Simulation summary

As2Te2Se [R-3m] by r2SCAN+rVV10 → bulk elastic modulus 36 GPa
Ni8Be3AlSi4 [R3] by r²SCAN → bulk elastic modulus 196 GPa
Mg3Si4(BF4)6F16 [P-3] by r²SCAN → bulk elastic modulus 13 GPa
Al2B3O7(OH) [Fmm2] by r²SCAN → bulk elastic modulus 249 GPa